Task: estimate the DFT (LDA) result for a neutral As-on-Bi antisite in Bi2AsSe in R-3m (28-atom cell, from the pure elements).
Answer: energy of formation 0.39 eV

Q: What does DFT-r2SCAN give for a neutral $\mathrm{Sn_{Cd}}$ center (site 2 of 3) in Cd$_{5}$Sn$_{3}$Se$_{8}$ in R$\bar{3}$m (32-atom cell, from the pure elements)?
A: The energy of formation is 0.52 eV.

Q: What does DFT-HSE06 give for a neutral Ca vacancy in Ca2Rh3P in R-3m (24-atom cell, from the pure elements) (remark: doubtful: it includes the strain energy of another functional's geometry)?
A: The energy of formation is 1.92 eV.

Task: estimate the DFT (LDA) result for a neutral $\mathrm{V_{Se}}$ center (site 3 of 4) in InBi$_{4}$Se$_{7}$ in P$\bar{3}$m1 (36-atom cell, from the pure elements) (remark: doubtful: it includes the strain energy of another functional's geometry).
Answer: energy of formation 1.73 eV